| Crystal | Space group | Case | Theory | Remark | Result |
|---|---|---|---|---|---|
| 4H-silicon carbide | - | defect pair of an Al dopant on a Si site and a missing C atom, on the hexagonal site of C and the quasi-cubic site of Si, net spin 0 μB at charge +1 and 1 μB at charge 0, in a metastable form at charge +1 | HISS | - | generalized coordinate change ΔQ, charge states +1/0 1.37 amu^½ Å; ΔR_max between charge states +1 and 0 0.13 Å |
| elementary reaction Si3H8* → SiH3SiH2SiH2* + H* on Si-terminated WSi2(112) (tetragonal phase) at a preadsorbed Si coverage of 9.6 nm⁻² | - | 1.24 nm² cell | optB88-vdW//rev-vdW-DF2 | the same calculation in rev-vdW-DF2 missed its lab check on clean surfaces' barriers | forward activation barrier from the adsorbed reactant 0.46 eV; transition-state energy relative to the gas-phase reactant -0.41 eV; transition-state destabilization relative to the clean surface, both energies referenced to the gas (positive = less stable) -0.13 eV |
| an extra Ni atom in amorphous TiSi2O6 | - | charge 0, mean over cells | r²SCAN | not checked against measurements; a learned potential made the glass; an electronic state is unsure | diffusion barrier for 10 Å of travel starting at the global-minimum site 1.49 eV |
| zinc-blende InAs | F-43m | Cr on In's site, charge +1, 2 unpaired electrons, no free-carrier scattering | PBEsol (partly with r2SCAN force constants) + T-matrix and Boltzmann transport | the same calculation in r2SCAN missed its lab check on dopants that give free carriers; the defect's scattering is probably a little low; leaves out scattering by the defect's spin or reorientation; the host's gap nearly or wholly closes in this functional; sensitive to a small gap between the defect's levels | k_L (300 K, defect conc. 1e17 cm⁻³) 20.8 W/(m K); phonon thermal conductivity at room temperature and a defect density of 1 × 10¹⁸ cm⁻³ 20.7 W/(m K); phonon contribution to the thermal conductivity at room temperature with 1 × 10¹⁹ defects per cm³ 19.5 W/(m K); phonon thermal conductivity at room temperature and a defect density of 1 × 10²⁰ cm⁻³ 14.0 W/(m K); κ_L at room temperature with 1 × 10²¹ defects/cm³ 6.62 W/(m K) |